First-principles data

| formula | symmetry | case | experiment | method | remark | result |
|---|---|---|---|---|---|---|
| CdO | Fm-3m | - | formation enthalpy -61 kcal/mol (NaCl structure) | r2SCAN+rVV10 | doubtful: it includes the strain energy of another functional's geometry | ΔHf -1.3 eV per atom |
| Hf₂CO | R3̄m | - | - | MACE-MPA-0 (machine-learned potential) | without LO-TO splitting | top zone-centre optical mode 453 cm-1 |
| Ca₂NF(112̄0) slab | R3̄m | 3.5 Å film | - | SevenNet-0 (machine-learned potential) | - | E_surf 0.8 J m-2 |
| TiOCl | Pmmn | two-dimensional crystal, 2 layers | - | r2SCAN+D3(BJ) | doubtful | E_vac − EF 5.1 eV |
| HfNbO₄ (hafnium niobium oxide) | Pmmn | (010) face, 5.4 Å film | - | DFT (LDA) | - | calculated energy band gap 0.0 eV |
| Pb₃CdZnSe₅ (lead cadmium zinc selenide) | Cm | - | - | PET-OMat-S (machine-learned potential) | - | ΔHf -0.5 eV per atom |
| TaNS | P4/nmm | - | - | DFT-PBEsol | - | average volume per atom 13 Å3/atom |
| cubic InAgCs₂Cl₆ | - | - | - | SCAN | - | calculated largest gap near EF 1.486 eV; calculated occupied-unoccupied gap 1.486 eV |
| YScInN₃ (yttrium scandium indium nitride) | P3m1 | (112̄0) face, 10.0 Å film | - | DFT-PBE | doubtful: it includes the strain energy of another functional's geometry | E_surf 2.0 J m-2 |
| NiCuAl | I4mm | (100) surface, 7.3 Å film | - | PET-OMat-S (machine-learned potential) | - | E_surf 1.9 J m-2 |
| ordered Hf₀.₅Ti₀.₅O₂(100) slab | I4̄m2 | 3.9 Å film | - | DFT-r2SCAN | - | ionization energy 7.5 eV |
| Ti2WMoTe8 | P3m1 | - | - | DFT (LDA) | - | DOS within ~0.4 eV of EF 0.446 states/eV per atom |